Computed values

transition-state theory on rev-vdW-DF2//r²SCAN+rVV10 run on amorphous SiO2 with 4.1 OH/nm², reaction O-H* + Mo(NtBu)2(NMe2)2 → O-Mo(NtBu)2(NMe2)* + HNMe2 (Mo(NtBu)2(NMe2)2 = bis(tert-butylimido)bis(dimethylamido)molybdenum) at a full inhibitor layer of (dimethylamino)trimethylsilane (bound by SiMe3(NMe2) + H* → SiC3H9* + C2H7N; 2.8 per nm²), 1.45 nm² periodic slab, gas held at 10 Pa (remark: not checked against measurements; one patch of a glass that a learned potential made; the slab has a lower form; with estimated vibrations) finished: Arrhenius activation energy of the reaction from the adsorbed state at 250 °C = 2.25 eV, log k (base 10, k in s⁻¹) for the surface reaction from the adsorbed state at 250 °C = -13.9, common logarithm of the rate coefficient for the reverse process (per second) at 250 °C = 11.7, log10 of the reaction probability at 250 °C = -29.5
B2GP-PLYP-D3(BJ)//ωB97X-D3(BJ) run on loss of Br⁻ from CBr3I on gas-phase electron attachment to leave neutral CBr2I (remark: not checked against measurements) finished: Eth (thermochemical, 0 K) = -1.00 eV
r²SCAN+rVV10 run on Ag(111) slab, initially bare, with Cl surface coverage of 13.9 atoms per square nanometre, in-plane supercell area: 0.86 nm2 (remark: a rebuilt layer, which a real surface needn't reach) finished: number of severed backbonds in the slab cell = 48
DD-r²SCAN run on 4H-SiC [P6_3mc, #186], Ta_i, μ_tot(q = +3) = 0 μB, μ_tot(q = +2) = 1 μB (remark: such barriers missed their lab check, and real ones can be far lower) finished: Marcus barrier for conduction-band electron capture by the +3 charge state = 1.99 eV, classical hole-capture energy barrier from the crossing of the configuration-coordinate curves, initial charge +2 = 0.42 eV, Marcus barrier height for hole trapping at the defect with charge +2 = 0.27 eV
r2SCAN run on C [Fd-3m], in tension along [110], other stresses relaxed (remark: this method missed its lab check; in r2SCAN an instability sets in before the peak) finished: ideal tensile strength σ_ideal at the first Cauchy stress maximum = 120.6 GPa, theoretical strength as a fraction of the modulus of elasticity E = 0.101
r2SCAN run on interstitial H in amorphous Ga-Zn oxide (Ga:Zn = 5:1), 174-atom sample no. 6, Fermi level at the conduction band minimum, against ½H2 (remark: a learned potential made the glass; the activation energy is too high, to judge by measurements) finished: combined formation (lowest) and long-range migration energy, E_f + Eb, in the +1 charge state = 0.87 eV
r²SCAN+rVV10 run on (2,4-dimethylpentadienyl)(ethylcyclopentadienyl)ruthenium adsorbed on hydroxylated α-Al2O3(0001), with 15.3 bridging OH per nm², associative (non-dissociative) adsorption at 0.73 nm⁻² finished: surface deformation energy = 0.04 eV, adsorbate preparation energy = 0.06 eV, adsorbate-surface interaction energy relative to the deformed fragments = -1.15 eV, nonlocal vdW term of the adsorption energy = -0.64 eV
r²SCAN+rVV10 run on a free-standing (111) film of 3 cation layers cut from polar orthorhombic (Pca21) ZrO2, polar axis c, with 4 H2O taken up on each face and 1 × (H⁺ taken off on the positive face and H⁺ added on the negative face) per 46 Å² cell (remark: not checked against measurements) finished: d_1,2 (cation layers numbered from the P+ surface) = 2.949 Å, d_2,3 (cation layers numbered from the P+ surface) = 2.955 Å
HSE06 on r²SCAN geometries run on Si [Fd-3m, #227], lead replacing silicon at the Frank partial dislocation bordering an inserted extra plane, Burgers vector 1/3⟨111⟩, line along ⟨110⟩, fault plane (111), core structure: 5/7 ring, with every atom fourfold, one defect per 15.4 Å of line (remark: the same calculation in r2SCAN missed its lab check) finished: binding energy to the dislocation (positive = attractive) at a Fermi level 0.19 eV above the VBM = 0.86 eV, binding energy to the dislocation (positive = attractive) at a Fermi level 0.8 eV above the VBM = 0.86 eV
BEEF-vdW on rescaled rev-vdW-DF2 geometries run on substitutional Ni on one Si site 6.1 Å below the Si-terminated CoSi2(111) surface (remark: the same calculation in rev-vdW-DF2 missed its lab check on pure metals; the thin clean slab is slightly more stable with its upper planes slid) finished: substitutional incorporation energy of Ni from its ferromagnetic elemental solid, with the displaced Si placed in solid Si = 0.65 eV
r²SCAN with half a core hole run on amorphous InGaZnO_x (In/Ga/Zn molar ratio 1/2/1), O atom (neighbours Ga at 1.84 Å (which has 4 O), Ga at 1.89 Å (4 O), In at 2.17 Å (5 O); 2.66 Å from the defect) at an O vacancy (charge 0; the missing O was bonded to 3 Ga; nearest metals Ga at 1.6 Å, Ga at 1.6 Å, Ga at 2.4 Å, Ga at 3.2 Å and Zn at 3.4 Å), spectral broadening 1 eV, measured ZnO peak used as the energy calibration standard (remark: such values missed their lab check; a learned potential made the glass) finished: O K-edge absorption onset at a cross section of 0.25 Mb = 532.21 eV, center of gravity of the O K-edge absorption from 528 to 548 eV = 538.93 eV, energy of the 1st of 5 peaks in the oxygen K-edge X-ray absorption spectrum = 533.5 eV, hν at the 2nd of 5 O K-edge absorption maxima = 535.5 eV, O K-edge photoabsorption peak location (no. 3 of 5) = 537.4 eV, O K-edge XANES peak energy (peak 4 of 5) = 540.5 eV
PBEsol + Boltzmann transport with a constant mean free path run on anti-CdI2-type Ti2O, cell and coordinates from the r²SCAN meta-GGA (remark: not checked against measurements) finished: orbital contribution to the transverse MR ratio (3-axis avg., B·λ = 100 T·nm) = 0.74 %, orbital contribution to the transverse MR ratio (3-axis avg., B·λ = 1000 T·nm) = 23 %, longitudinal orbital magnetoresistance Δρ/ρ at Bℓ = 100 T nm, averaged over three axes = 0.46 %, longitudinal orbital magnetoresistance Δρ/ρ at Bℓ = 1000 T nm, averaged over three axes = 12 %
rev-vdW-DF2//r²SCAN+rVV10 run on amorphous InGaZnO4 with 6.9 OH/nm², reaction O-H* + O-Sn(NMe2)3* → (O)2Sn(NMe2)2* + HNMe2 (later ligand exchange; following O-H* + Sn(NMe2)4 → O-Sn(NMe2)3* + HNMe2; the grafted Sn is bonded to two O of the surface), 1.16 nm² simulation cell (remark: not checked against measurements; one patch of a glass that a learned potential made; other bonds change too) finished: ΔE_rxn (separated products) = 2.15 eV, reaction energy, final state = products on the surface before desorption = 0.52 eV, product desorption energy = 1.63 eV
PBE0-D3(BJ)//ωB97X-D3(BJ) run on the gas-phase ion-pair formation e⁻ + SiHFClBr → SiHClBr⁺ + F⁻ + e⁻ (remark: not checked against measurements) finished: Eth (thermochemical, 0 K) = 10.88 eV
a collision-limit estimate on PBE0-D3(BJ) run on gas-phase reaction CH2Cl2 → CHCl2 + H (remark: not checked against measurements) finished: log10 of an upper bound on the high-pressure rate constant in s⁻¹ at 200 °C = -25.2, log10 of an upper bound on the high-pressure rate constant in s⁻¹ at 300 °C = -17.8, log10 of an upper bound on the high-pressure rate constant in s⁻¹ at 400 °C = -12.6
r2SCAN run on F at the coincidence interface of Cu(111) with Ta-terminated WC-type TaN(0001), most stable interstitial site, one solute atom per 0.66 nm², matched at 4:3 surface cells, rotated by 30°, TaN strained by -0.6% and -0.6% (remark: not checked against measurements; an idealized interface, with no sites tried inside the TaN; the two sides sheared, so it depends on the coverage) finished: energy of the segregated solute minus that of the solute on a substitutional site in bulk Cu = -0.45 eV
LAK on r²SCAN geometries run on amorphous In-Ga-Zn oxide (In:Ga:Zn = 1:3:2), Zn atom (neighbours O at 1.91, 1.99, 2.04 and 2.15 Å; H at 1.71 Å; nearest metal Ga at 2.98 Å; 1.71 Å from the defect) at interstitial H (charge 0; as H on metal; nearest metals Zn at 1.7 Å, Zn at 1.9 Å, Zn at 2.7 Å, In at 2.8 Å and Zn at 2.8 Å) (remark: a learned potential made the glass; this form is never the stable one in HSE06) finished: Ns↑ − Ns↓ in the atom's PAW sphere = -0.001 electrons, l = 1 projected spin population in the atom's PAW augmentation sphere = 0.001 electrons, d contribution to the atomic spin moment inside the PAW sphere = 0.086 electrons
ωB97X-D3(BJ) run on the gas-phase addition Mo((CH3)3CN)2(N(CH3)2)2 + NH3 → Mo((CH3)3CNH)((CH3)3CN)(N(CH3)2)2(NH2) finished: H–N distance in the product (broken bond) = 3.79 Å, residual H···N Mayer bond order in the product after cleavage of that bond = 0.00, newly formed Mo–N bond distance in the product = 1.97 Å, Mayer bond order of the product's new molybdenum–nitrogen bond = 1.17, newly formed H–N bond distance in the product = 1.01 Å, Mayer bond order of the product's new hydrogen–nitrogen bond = 0.93
LDA run on wurtzite AlN with Mg on 12.5% of the cation sites and Hf on 12.5% of the cation sites, stress-free, one quasi-random Al36Mg6Hf6N48 cell, lowest unconstrained path found for polarization reversal in 48 formula units (remark: not checked against measurements) finished: ferroelectric switching barrier = 65.8 meV per formula unit
r²SCAN+rVV10 run on CH4 on GaN(0001) with 75% of top Ga sites capped by OH and 25% by H2O, associative (non-dissociative) adsorption at 0.95 nm⁻² (remark: the slab has an unscreened polarization field; the surface is metastable, as it has a lower form) finished: surface deformation energy = 0.00 eV, adsorbate preparation energy = 0.00 eV, adsorbate-surface interaction energy relative to the deformed fragments = -0.15 eV, nonlocal vdW term of the adsorption energy = -0.09 eV, adsorption-induced change in zero-point energy = 0.03 eV, highest adsorbate harmonic frequency = 3138 cm⁻¹
B3LYP-D4/C-PCM run on first transition state in the aqueous cleavage of the Si-O bond of Si(OH)3-OGe(OH)3 (a cluster model of SiGe's oxide) by HF, 3 further explicit waters, etchant at 1 mol/L, associative path; at this point: Si-F forms and H transfer finished: Si–O(leaving group) distance = 1.646 Å, magnitude of the imaginary wavenumber = 176 cm⁻¹, r(Si–F, forming) = 2.177 Å, ∠(incoming group···central atom–leaving group) = 82 °
r²SCAN+rVV10 run on a-HfO2 (initially 6.7 OH/nm²) with 0.8 OH/nm² replaced by Br, reaction OH(surface) + HBr(g) → Br(surface) + H2O(g), in-plane supercell area: 1.20 nm2 (remark: not checked against measurements; one patch of a glass that a learned potential made) finished: average ΔE of reaction over the coverage range from zero to the present coverage = -0.73 eV
ωB97M(2)//PBE0-D3(BJ) run on the gas-phase reaction B(OMe)3 → B(OMe)2 + OMe (remark: not checked against measurements) finished: BDE at 298 K = 564.0 kJ mol⁻¹
r2SCAN run on Si substituting for Mo at the metastable form of the coincidence interface of tetragonal MoSi2(110) with O-terminated α-quartz SiO2(0001), most stable site, antisite density one per 1.59 nm², cells matched 9:7 at the surfaces, in-plane twist 19°, SiO2 strains 4.4% and 4% (remark: an idealized interface, with no sites tried inside the SiO2; the partner has distorted; the clean interface may be only metastable; the host has moments that may be an artifact) finished: distance from the Si antisite atom to the nearest other Si atom = 2.58 Å, shortest Si-Mo interatomic distance around the antisite = 2.60 Å, shortest Si-O interatomic distance around the antisite = 3.41 Å, Bader charge of the Si antisite = -0.01 e, Voronoi volume of the Si antisite = 16.4 Å³
LAK on r²SCAN geometries run on amorphous InGaZnO_x (In/Ga/Zn molar ratio 4/1/1), In atom (bonded to 6 O; 2.97 Å from the defect) at interstitial H (charge -1; as a hydroxyl; nearest metals In at 2.5 Å, Zn at 2.6 Å, In at 2.7 Å, In at 2.7 Å and In at 3.0 Å) (remark: such values missed their lab check, which had only other elements; a learned potential made the glass; it may ionize in a larger cell; metals trap two of the electrons, and in HSE06 such forms are almost never as stable as charge +1) finished: nuclear quadrupole interaction constant C_Q(¹¹⁵In) = -117 MHz
B3LYP-D4/C-PCM run on second intermediate species formed when an aqueous H2F3⁻ ion breaks the silicon–germanium bond of the SiGe model compound Si(GeH3)(OH)2-GeH3, 3 further explicit waters, etchant at 1 mol/L, associative path; at this point: adduct finished: Si–Ge(leaving group) distance = 2.407 Å, d(Si–F) of the new bond = 1.829 Å, new bond–leaving group bond angle = 89 °
ωB97M-V//ωB97X-D3(BJ) run on gaseous WOF2, name: difluorooxotungsten finished: W 5d character of the orbital vacated on vertical ionization = 62 %, W 6s character of the orbital vacated on vertical ionization = 34 %, RMS radius of the orbital vacated by vertical ionization = 1.4 Å
r²SCAN+rVV10 run on a free-standing (101) film of 6 cation layers cut from rutile (P42/mnm) GeO2, 2×1 cell, with 2 HCl taken up on each face per 46 Å² cell (remark: not checked against measurements) finished: average bond length of surface OH bridging 2 metal atoms = 1.90 Å, avg. OH Bader charge (at the surface, bound to 2 cations) = -0.63 e
ωB97X-D3(BJ) run on gaseous MoO2HCl, name: chlorohydridodioxomolybdenum finished: Mo–O distance (center to ligand) = 1.660 Å, Mo–H interatomic distance = 1.702 Å, Mo–Cl interatomic distance = 2.244 Å, θ_Cl-Mo-H = 111 °, θ_Cl-Mo-O = 114 °, θ_H-Mo-O = 104 °
r²SCAN+rVV10//rev-vdW-DF2 run on reaction Ru(CH2CHCHCH)(PhEt)* → Ru(PhEt)* + CH2CHCHCH* on Ru(0001), PhEt: ethylbenzene (remark: the same calculation in rev-vdW-DF2 missed its lab check) finished: barrier height from the adsorbed reactant to the transition state = 0.15 eV
RPBE//r²SCAN+rVV10 run on Al(111) slab, initially bare, with I surface coverage of 7.3 atoms per square nanometre, removal of one surface atom as AlI2(g), in-plane supercell area: 0.83 nm2 (remark: not checked against measurements; a rebuilt layer, which a real surface needn't reach; an upper bound) finished: lowest removal energy found among the sites, with any ligands supplied by the surface = 1.48 eV
r²SCAN+rVV10 run on H2O adsorbed on GaAs(100)-(2×2), ending in As-S pairs, associative (non-dissociative) adsorption at 0.78 nm⁻² finished: net Bader charge of the adsorbate = -0.02 e, shift in the local vacuum level above the surface upon adsorption = -0.34 eV